DFT results

hydroxylated monoclinic (1̄11) HfO₂ with surface densities of 2.3 × 10¹⁴ cm⁻² terminal OH, 2.3 × 10¹⁴ cm⁻² bridging OH and 2.3 × 10¹⁴ cm⁻² H₂O, Cl atom (bonded to Hf of the surface; accepting an H bond from O; Cl-surface Hf 2.56 Å) of reacted Si2Cl6 (split into Cl4Si2 (on O) and 2 × Cl (on Hf)), coverage 0.76 per nm²
functional: PBEsol ΔSCF on r2SCAN+rVV10 geometries
remark: not checked against measurements; other products may be lower
Cl 2p3/2 binding energy minus that of Cl bonded to Si in gaseous Si₂Cl₆: -3.70 eV